| compound | space group | system | functional | remark | result |
|---|---|---|---|---|---|
| tetragonal AlTi2Zn | P4/mmm, tetragonal | - | DFT (PBEsol) | - | θD from the mean sound velocity 450.1 K |
| PtSe2 | - | two-dimensional crystal | r2SCAN meta-GGA | - | ionization potential 5.96 eV |
| monoclinic Ba3Ga2 | C2/c, monoclinic | - | r2SCAN meta-GGA | - | minimum nearest-neighbour distance 2.532 Å |
| trigonal Pt2S2SeTe | P3m1, trigonal | chlorine incorporated on the tellurium sublattice (Cl_Te) (site 2 of 2), 1 in 6 | r2SCAN+D3(BJ) | - | a-axis length 3.694 Å; lattice parameter c 20.88 Å; ⟨dNN⟩ (dopant site, 3-fold coordination) 2.620 Å; relative change in volume per atom -1.292 % |
| Ba2GeO2Te2 | P21/m | (010) surface, 15.9 Å film | HSE06 hybrid DFT | - | ionization potential 5.21 eV |
| Pt8PdAl2 | C2/m | (001) surface, 11.9 Å film | HSE06 hybrid DFT | - | electronic density of states near the Fermi level (within about 0.2 eV) 0.561 states/eV per atom |
| monoclinic CaGaLiN2 | P2_1/c, monoclinic | (010) slab, 13.8 Å film | DFT (PBEsol) | - | conduction band minimum below the vacuum level 2.10 eV |
| brownmillerite Al2Ca2O5 | - | tantalum incorporated on the aluminum sublattice (Ta_Al) (4-fold site), 1 in 8 | HSE06 hybrid DFT | doubtful: it includes the strain energy of another functional's geometry | substitution energy E_sub 3.99 eV |
| monoclinic Bi3O6Sc | P2_1/c, monoclinic | hafnium incorporated on the bismuth sublattice (Hf_Bi) (6-fold site), 1 in 12 | HSE06 hybrid DFT | - | ⟨dNN⟩ (dopant site, 6-fold coordination) 2.126 Å; relative change in volume per atom 1.109 % |
| trigonal MnO6SrTe | P312, trigonal | neutral interstitial strontium (Sr_i), 27-atom cell | mTASK | - | total magnetic moment per cell 11 Bohr magnetons; maximum atom-resolved spin moment 3.884 Bohr magnetons |
| IrCuAl2 | Cmme | neutral Al-on-Ir antisite, 32-atom cell, from the pure elements | DFT (PBEsol) | - | formation energy 4.25 eV |
| tetragonal As4Cd2GeSn | I-4, tetragonal | (100) slab, 15.1 Å film | r2SCAN meta-GGA | - | computed smallest direct gap 0.832 eV |